Computed values

| Formula | Space group | Functional | Result |
|---|---|---|---|
| orthorhombic NiRh5Ir6 | Immm, orthorhombic | DFT (r2SCAN) | first-neighbor distance r(Ni–Ir) 2.67 Å; first-neighbor distance r(Rh–Ir) 2.67 Å; nearest-neighbour spacing d(Rh–Rh) 2.68 Å |
| Y4Ag2GaAl | R-3m | DFT (r2SCAN) | first-neighbor distance r(Y–Ag) 3.06 Å; first-neighbor distance r(Y–Ga) 3.08 Å; first-neighbor distance r(Y–Al) 3.16 Å |
| monoclinic SiP | C2/m, monoclinic | r²SCAN+rVV10 | first-neighbor distance r(Si–P) 2.26 Å |
| triclinic C14H9LaN2O10 | P-1, triclinic | r²SCAN+rVV10 | first-neighbor distance r(H–O) 0.97 Å; first-neighbor distance r(H–C) 1.08 Å; first-neighbor distance r(C–O) 1.23 Å; first-neighbor distance r(N–C) 1.33 Å; nearest-neighbour spacing d(C–C) 1.39 Å; first-neighbor distance r(La–O) 2.46 Å |
| orthorhombic Mn2CoSn | Imm2, orthorhombic | DFT (r2SCAN) | first-neighbor distance r(Mn–Co) 2.63 Å; nearest-neighbour spacing d(Mn–Mn) 2.68 Å; first-neighbor distance r(Co–Sn) 2.73 Å |
| trigonal TlMnCrI6 | P312, trigonal | r²SCAN+U+rVV10 | first-neighbor distance r(Cr–I) 2.76 Å; first-neighbor distance r(Mn–I) 2.89 Å; first-neighbor distance r(Tl–I) 3.40 Å |
| tetragonal Ba2MnPt4Sb3 | P-4m2, tetragonal | DFT (r2SCAN) | first-neighbor distance r(Mn–Pt) 2.67 Å; first-neighbor distance r(Pt–Sb) 2.67 Å; first-neighbor distance r(Ba–Pt) 3.53 Å |
| rhombohedral Tl3Er3PaS8 | R-3m, rhombohedral | r²SCAN+rVV10 | first-neighbor distance r(Er–S) 2.72 Å; first-neighbor distance r(Pa–S) 2.73 Å; first-neighbor distance r(Tl–S) 3.22 Å |
| orthorhombic Bi2In3S7 | Cmc2_1, orthorhombic | r²SCAN+rVV10 | first-neighbor distance r(In–S) 2.50 Å; first-neighbor distance r(Bi–S) 2.72 Å |
| orthorhombic FePtAl | Cmcm, orthorhombic | DFT (r2SCAN) | nearest-neighbour spacing d(Fe–Fe) 2.57 Å; first-neighbor distance r(Pt–Al) 2.57 Å |
| monoclinic CsNa2Te2 | P2_1/m, monoclinic | r²SCAN+rVV10 | first-neighbor distance r(Na–Te) 3.01 Å; first-neighbor distance r(Cs–Te) 3.69 Å |
| monoclinic Ti2CoPt | P2/m, monoclinic | DFT (r2SCAN) | first-neighbor distance r(Ti–Co) 2.49 Å; first-neighbor distance r(Ti–Pt) 2.66 Å |
| tetragonal ScTiCu4ZnGa | P4/mmm, tetragonal | DFT (r2SCAN) | first-neighbor distance r(Cu–Ga) 2.57 Å; first-neighbor distance r(Ti–Cu) 2.57 Å; first-neighbor distance r(Cu–Zn) 2.66 Å; first-neighbor distance r(Sc–Cu) 2.66 Å |
| monoclinic Cu2SbF8 | C2/m, monoclinic | r²SCAN+U | first-neighbor distance r(Sb–F) 1.89 Å; first-neighbor distance r(Cu–F) 1.97 Å |
| trigonal SrSn2 | P-3m1, trigonal | DFT (r2SCAN) | nearest-neighbour spacing d(Sn–Sn) 2.92 Å; first-neighbor distance r(Sr–Sn) 3.39 Å |
| Na2CdUBr8 | P2/m | r²SCAN+U | first-neighbor distance r(Cd–Br) 2.61 Å; first-neighbor distance r(U–Br) 2.77 Å; first-neighbor distance r(Na–Br) 2.88 Å |
| monoclinic Sr6As2NS | P2_1/c, monoclinic | r²SCAN+rVV10 | first-neighbor distance r(Sr–N) 2.57 Å; first-neighbor distance r(Sr–S) 2.90 Å; first-neighbor distance r(Sr–As) 3.13 Å |
| RbTl2InBr4 | P2/m | r²SCAN+rVV10 | first-neighbor distance r(Tl–Br) 3.30 Å; first-neighbor distance r(In–Br) 3.31 Å; first-neighbor distance r(Rb–Br) 3.35 Å |
| monoclinic LiCoUS3 | P2_1/m, monoclinic | DFT (r2SCAN) | first-neighbor distance r(Co–S) 2.25 Å; first-neighbor distance r(Li–S) 2.49 Å; first-neighbor distance r(U–S) 2.69 Å |
| hexagonal ScCu2Zn9 | P6/mmm, hexagonal | DFT (r2SCAN) | first-neighbor distance r(Cu–Zn) 2.41 Å; nearest-neighbour spacing d(Sc–Sc) 2.85 Å |
| tetragonal Ca2MgPt3Ga4 | P-4m2, tetragonal | DFT (r2SCAN) | first-neighbor distance r(Pt–Ga) 2.48 Å; first-neighbor distance r(Mg–Ga) 2.64 Å; first-neighbor distance r(Ca–Pt) 3.18 Å |
| tetragonal Ba2RhO4 | I4/mmm, tetragonal | DFT (r2SCAN) | first-neighbor distance r(Rh–O) 2.00 Å; first-neighbor distance r(Ba–O) 2.69 Å |
| KTi5S8 | C2/m | DFT (r2SCAN) | first-neighbor distance r(Ti–S) 2.38 Å; first-neighbor distance r(K–S) 3.37 Å |
| monoclinic KNaPu2Br8 | P2/m, monoclinic | r²SCAN+rVV10 | first-neighbor distance r(Pu–Br) 2.81 Å; first-neighbor distance r(Na–Br) 2.90 Å; first-neighbor distance r(K–Br) 3.14 Å |
| tetragonal Au6SnSb | I4/mmm, tetragonal | DFT (r2SCAN) | nearest-neighbour spacing d(Au–Au) 2.77 Å; first-neighbor distance r(Au–Sn) 2.80 Å; first-neighbor distance r(Au–Sb) 2.85 Å |
| monoclinic Li6Tl3In | P2_1/m, monoclinic | DFT (r2SCAN) | first-neighbor distance r(Li–Tl) 2.84 Å; first-neighbor distance r(Li–In) 2.90 Å; nearest-neighbour spacing d(Li–Li) 2.91 Å |
| hexagonal Co13Pt3 | P-6m2, hexagonal | DFT (r2SCAN) | nearest-neighbour spacing d(Co–Co) 2.42 Å; first-neighbor distance r(Co–Pt) 2.56 Å |
| VCr2Mn | Immm | DFT (r2SCAN) | first-neighbor distance r(V–Cr) 2.56 Å; first-neighbor distance r(V–Mn) 2.57 Å |
| monoclinic CsRaVSe4 | P2_1/m, monoclinic | r²SCAN+rVV10 | first-neighbor distance r(V–Se) 2.25 Å; first-neighbor distance r(Ra–Se) 3.35 Å; first-neighbor distance r(Cs–Se) 3.64 Å |
| Er(SO4)(OH) | P21/c | DFT (r2SCAN) | first-neighbor distance r(H–O) 0.97 Å; first-neighbor distance r(S–O) 1.46 Å; first-neighbor distance r(Er–O) 2.22 Å |
| orthorhombic BiNiTe | Pmn2_1, orthorhombic | DFT (r2SCAN) | first-neighbor distance r(Ni–Te) 2.57 Å; first-neighbor distance r(Bi–Ni) 2.69 Å |
| monoclinic La3Mg | C2/m, monoclinic | DFT (r2SCAN) | nearest-neighbour spacing d(La–La) 3.45 Å; first-neighbor distance r(La–Mg) 3.49 Å |